| crystal | space group | case | functional | remark | result |
|---|---|---|---|---|---|
| adsorbate layer of OH on Al3Ta(110) with Al termination | - | 1.4 nm² cell | r2SCAN+rVV10//rev-vdW-DF2 | not checked against measurements | average formation energy per adsorbate with respect to H2O and H2 gases, 0.7 adsorbates/nm² -1.54 eV; average formation energy per adsorbate with respect to H2O and H2 gases, 2.2 adsorbates/nm² -1.58 eV; average formation energy per adsorbate with respect to H2O and H2 gases, 4.3 adsorbates/nm² -1.54 eV |
| amorphous InGaZnO4 cooled from the melt at 270 K/ps | - | O atom (neighbours Ga at 1.92 Å (which has 4 O), In at 2.19 Å (3 O), In at 2.34 Å (5 O), In at 2.40 Å (6 O); 2.75 Å from the defect) at an O vacancy holding one H (charge 0; as H on metal; the missing O was bonded to 2 In and 2 Zn; nearest metals Zn at 1.9 Å, In at 2.0 Å, In at 2.5 Å, Zn at 2.8 Å and In at 3.5 Å) | LAK on r2SCAN geometries | a learned potential made the glass; this form is never the stable one in HSE06 | s-channel spin population in the atom's projector augmented-wave sphere 0.004 electrons; p-projected spin density integrated over the atomic PAW sphere 0.054 electrons |
| amorphous SiO2 with 4.1 OH per nm² | - | Si atom (in H2ISi; bonded to 2 H and I, and to O of the surface) of the adsorbed product of the step O-H* + SiH2I2 → O-SiH2I* + HI, coverage 0.69 per nm² | r2SCAN ΔSCF on r2SCAN+rVV10 geometries | not checked against measurements; one small patch, and a learned potential made the glass; the surface is metastable, as it has a lower form; the product may have lower forms | Si 2p3/2 core-level shift (CLS) referenced to Si with 2 H and 2 I neighbors in the free SiH2I2 molecule -0.05 eV; Si 2p3/2 initial-state CLS (vs. Si bonded to 2 H and 2 I in gas-phase SiH2I2) 0.13 eV; Si 2p3/2 XPS shift, final-state part (ref. Si bonded to 2 H and 2 I in SiH2I2 gas) -0.18 eV |
| SiC | P63mc | 4H polytype, in tension along [0001], other stresses relaxed | GGA-PBEsol | - | tensile stress (true) at 15% extension 48.2 GPa; tensile stress (true) at 17.5% extension 47.5 GPa; tensile stress (true) at 20% extension 42.1 GPa |
| reaction Ru(CH3)Cp(CO)* → RuCp(CO)* + CH3* on Ru(0001) | - | - | rev-vdW-DF2 | this method missed its lab check | transition-state energy relative to the adsorbed reactant 0.05 eV |
| single Ir adatom on Ir(111) with 25% of the surface-layer atoms replaced by Bi | - | - | RPBE | not checked against measurements; the adatom is metastable, as it's lower once it enters or rearranges the surface; it may sink or react before it hops; the added element's arrangement is assumed | activation barrier for atomic exchange between the adatom and the surface layer 0.199 eV |
| the gas-phase oxidative addition Rh(C2H4)2(acac) + H2 → RhH2(C2H4)2(acac) | - | acac: acetylacetonate | ωB97X-D3(BJ) | - | activation entropy ΔS‡ at 298 K and 1 bar for the singlet pathway from isolated reactants -106.2 J/(mol K); ZPE(TS) − ΣZPE(isolated reactants) for the singlet path 10.9 kJ/mol |
| amorphous 1:1:2 indium-gallium-zinc oxide | - | O atom (of a hydroxyl; neighbours Zn at 1.95 Å (which has 4 O), Zn at 2.13 Å (4 O), In at 2.22 Å (6 O); H at 0.996 Å; 1.0 Å from the defect) at interstitial H (charge -1; as a hydroxyl; nearest metals Zn at 2.3 Å, Zn at 2.4 Å, In at 2.5 Å, Ga at 2.6 Å and Ga at 2.8 Å) | r2SCAN ΔSCF | a learned potential made the glass; it may ionize in a larger cell; metals trap two of the electrons, and in HSE06 such forms are almost never as stable as charge +1; without the cell's charged background, about 0.2 eV higher per unit of positive charge | O 1s core-level shift (CLS) from the mean O binding energy in the pristine film 0.71 eV |
| clean copper (111) surface | - | reaction [C2H5S]* + HfCp(NMe2)3 → NMe2* + [C2H5S]Hf(C5H5)(NMe2)2 (HfCp(NMe2)3 = (cyclopentadienyl)tris(dimethylamido)hafnium) at a full inhibitor layer of ethanethiol (bound by EtSH → C2H5S* + ½ H2; 6.1 per nm²), 1.48 nm² cell, gas at 10 Pa | transition-state theory on optB88-vdW//r2SCAN+rVV10 | not checked against measurements; a higher saddle may lie on the way; a surface atom is drawn up, over an unknown barrier; an inhibitor lifts off the surface, over an unknown barrier; an unconfirmed saddle; with estimated vibrations | Arrhenius activation energy referenced to the adsorbed state at 250 °C 2.22 eV; log10 of the surface reaction rate constant relative to the adsorbed state, k in s⁻¹, T = 250 °C -11.6; common logarithm of the rate coefficient for the reverse process (per second) at 250 °C 11.7; log10 of the reaction probability at 250 °C -24.9 |
| Al(CH3)2* + WCl5* → Al(CH3)2Cl* + WCl4* on W(110) | - | - | optB88-vdW//rev-vdW-DF2 | this method puts whole depositions too far uphill | reaction energy relative to isolated adsorbed species, without coadsorbate interactions -0.58 eV |
| the reaction OBO* → BO* + O* on Mo(110) | - | - | optB88-vdW//rev-vdW-DF2 | the same calculation in rev-vdW-DF2 missed its lab check | transition-state energy relative to the adsorbed reactant 0.57 eV |
| RuAl | Pm-3m | Ru vacancy at the antiphase boundary on (110), with a shift of 1/2[1-11], after sliding sideways from the ideal structure | RPBE on r2SCAN geometries | not checked against measurements | ΔE_seg (site adjacent to the fault plane, nearest position, negative = segregation favored) 0.449 eV; E_seg at the most stable site near the fault, negative for binding -0.021 eV |